Calculated properties

Q: What does vdW-DF give for BaSr2MgO (P4/mmm) (remark: doubtful: the cell and its end members may not have kept one structure)?
A: The energy of mixing ΔE_mix (reference states: Ba3MgO and Sr3MgO, both in space group Pm-3m) is -8.777 meV atom⁻¹.